First-principles data

compound & space group & method & theoretical bandgap energy [eV] \\
\hline
Al$_{2}$GaLu$_{4}$O$_{12}$Sc & #146 & DFT-PBE & 3.72 \\